Task: estimate the r²SCAN result for Na2Nb4O11 (P1).
Answer: density 4.52 g/cc and E_coh 6.26 eV per atom
Experimentally, Na2Nb4O11 (C2/c) has a density of 4.82 g/cm³ (X-ray density).

Task: estimate the r²SCAN+D4 result for ScOBr (Cmcm).
Answer: density 3.64 g/cc and decomposition energy (negative if stable) 7 meV atom⁻¹

Task: estimate the r²SCAN result for orthorhombic Al4 Li1 Ru3 (Pmmm, orthorhombic).
Answer: density 6.46 g/cc, decomposition energy (negative if stable) 23 meV atom⁻¹, E_coh 5.00 eV per atom and electronic DOS g(EF) 0.33 per eV per atom

Q: What does rev-vdW-DF2 give for monoclinic S8 Ti2 W1 (Pm, monoclinic)?
A: The density is 4.31 g/cc.

Task: estimate the r²SCAN+rVV10 result for orthorhombic ordered SnI1.5Br0.5 (Pmn2_1, orthorhombic).
Answer: density 5.21 g/cc and E_coh 2.71 eV per atom

Task: estimate the r²SCAN result for tetragonal Al1 Li1 O4 Ti1 (P4_122, tetragonal).
Answer: density 3.55 g/cc, decomposition energy (negative if stable) 34 meV atom⁻¹ and E_coh 6.13 eV per atom

Task: estimate the r²SCAN result for Ag3Sn (I4/mmm).
Answer: density 9.73 g/cc, E_coh 2.93 eV per atom and electronic DOS g(EF) 0.30 per eV per atom
In experiments on Ag3Sn (Pmmn), the density is 9.83 g/cm³ (aged filings).

Q: What does r²SCAN+rVV10 give for cubic Cl4 Cu1 Li3 (Pm-3m, cubic)?
A: The density is 2.88 g/cc, the decomposition energy (negative if stable) is 46 meV atom⁻¹ and the E_coh is 3.49 eV per atom.

Q: What does r²SCAN give for tetragonal Cd2 Pd2 Sr1 (I4/mmm, tetragonal)?
A: The density is 7.44 g/cc, the E_coh is 2.87 eV per atom and the electronic DOS g(EF) is 0.341 per eV per atom.

Task: estimate the r²SCAN+rVV10 result for tetragonal Ag2 In1 Te4 Tl1 (I-42m, tetragonal).
Answer: density 6.39 g/cc, decomposition energy (negative if stable) 55 meV atom⁻¹ and E_coh 2.88 eV per atom

Task: estimate the r²SCAN result for cubic F6 Ga1 Na1 Tl2 (Fm-3m, cubic).
Answer: density 6.89 g/cc, decomposition energy (negative if stable) -34 meV atom⁻¹ and E_coh 3.95 eV per atom

Q: What does r²SCAN+rVV10 give for orthorhombic As2 Na2 Pd1 (Cmcm, orthorhombic)?
A: The density is 4.50 g/cc, the decomposition energy (negative if stable) is 32 meV atom⁻¹ and the E_coh is 3.07 eV per atom.

Q: What does r²SCAN give for MgPt5As (P4/mmm)?
A: The density is 16.07 g/cc, the decomposition energy (negative if stable) is -24 meV atom⁻¹, the E_coh is 5.24 eV per atom and the electronic DOS g(EF) is 0.39 per eV per atom.

Task: estimate the r²SCAN result for triclinic Ca2 O10 Si3 Ti1 (P-1, triclinic).
Answer: density 3.58 g/cc, decomposition energy (negative if stable) 26 meV atom⁻¹ and E_coh 6.43 eV per atom

Task: estimate the r²SCAN+rVV10 result for rhombohedral Ge1 In1 Te3 (R-3, rhombohedral).
Answer: density 5.95 g/cc, decomposition energy (negative if stable) -28 meV atom⁻¹ and E_coh 3.11 eV per atom

Task: estimate the r²SCAN result for rhombohedral B1 O3 Rh1 (R-3c, rhombohedral).
Answer: density 5.96 g/cc, decomposition energy (negative if stable) -39 meV atom⁻¹ and E_coh 5.79 eV per atom